DFT results

cubic GaFeMnV [No. 216], +3.6% uniaxial strain along [111] by DFT-r2SCAN (remark: doubtful) -> uniaxial tensile stress (negative in compression) 7.320 GPa
keatite (SiO2) [P43212], -4.5% uniaxial strain along [110], other dimensions held by DFT-PBEsol -> uniaxial tensile stress (negative in compression) -6.126 GPa
orthorhombic hafnium dioxide [No. 60], +1.5% uniaxial strain along [001], other dimensions held by DFT-PBEsol -> uniaxial tensile stress (negative in compression) 4.506 GPa
monoclinic auric chloride [No. 14], -1.5% uniaxial strain along [100] by r²SCAN+D3(BJ) -> uniaxial tensile stress (negative in compression) -0.241 GPa
TiNb3Co7Cu [R3m], -1.5% uniaxial strain along [11-20] by DFT-PBEsol -> uniaxial tensile stress (negative in compression) -5.395 GPa
orthorhombic hafnium pentatelluride [No. 63], -4.5% uniaxial strain along [100], other dimensions held by SCAN+rVV10 -> uniaxial tensile stress (negative in compression) -3.884 GPa
La2Pd3CuGa4 [P-4m2], -1.6% uniaxial strain along [100] by DFT-PBEsol -> uniaxial tensile stress (negative in compression) -1.354 GPa
C10H18Br2N4S2Sn [P-1], +2.4% uniaxial strain along [010] by rVV10 -> uniaxial tensile stress (negative in compression) 0.535 GPa